First-principles data

Formula	Symmetry	Functional	Result
Ni3Pt2Co2	R-3m	PBEsol	total magnetic moment per atom 0.85 μB per atom
Os2Y2CGe2	C2/m	r²SCAN+rVV10	D(E) averaged from about 0.2 eV below to about 0.2 eV above EF 0.337 states/eV per atom